formula, system, method, closest Zn-Ru approach [Å], QTAIM (Bader) atomic charge of the Zn solute [e], dilation normal to the GB plane relative to the clean GB [Å]
Zn at the (112̄1)[11̄00] symmetric tilt grain boundary in hcp Ru, "substituting for Ru, 1.19 solute atoms per nm²", r2SCAN, 2.54, 0.31, -0.01